First-principles data

With r2SCAN+rVV10, we obtain for rutile-type IrO$_2$ (110) on an orthorhombic perovskite BaTiO$_3$ (100) substrate a shortest film–substrate distance of 1.91 angstrom and an interfacial dipole energy of 0.646 eV.